WC predicts that MgO (Pm-3m) (at 16 GPa) has an electron effective mass m* of 0.31 m_e. Measurements on Kr (solid, Fm-3m) at ambient pressure find an electron mass of 0.5 m_e (from Wannier series of methyl iodide impurity, impurity absorption spectra). HSE06+D3 gives Kr (Fm-3m, no. 225) (at 8 GPa) an electron effective mass m* of 0.34 m_e. DFT-LDA predicts that Li₈TeSe₃O₁₆ (P2, no. 3) has an electron effective mass m* of 0.79 m_e. SCAN+rVV10 predicts that CsRbK2Cl4 (P2/m) has an electron effective mass m* of 0.43 m_e. LDA (VWN) predicts that ZrMnIrGe (F-43m, no. 216) (remark: doubtful: the gap is so narrow that the bands may be inverted) has an electron effective mass m* of 1.48 m_e. DFT (PBEsol) gives Pb₂HfZrO₆ (P4/mmm, no. 123) (on the lattice of Pb2HfTiO6) an electron effective mass m* of 0.25 m_e. TM predicts that Sr₄Zr₃O₁₀ (I4/mmm, no. 139) (+3% uniaxial strain along [100], other dimensions held) has an electron effective mass m* of 0.54 m_e. DFT (PBEsol) gives Cs₂SnCl₄I₂ (I4/mmm, no. 139) an electron effective mass m* of 0.38 m_e. hybrid DFT (HSE06) predicts that InSnCrCl₆ (P3, no. 143) has an electron effective mass m* of 1.35 m_e. r²SCAN+D3(BJ) predicts that AuCl3 (P21/c) (at 4 GPa) has an electron effective mass m* of 2.22 m_e. r²SCAN+D3(BJ) predicts that Mo₂S₂SeTe (P3m1, no. 156) (-2% biaxial strain in the (0001) plane) has an electron effective mass m* of 0.53 m_e. hybrid DFT (HSE06) gives SrCu₂O₂ (I4₁/amd, no. 141) an electron effective mass m* of 0.36 m_e.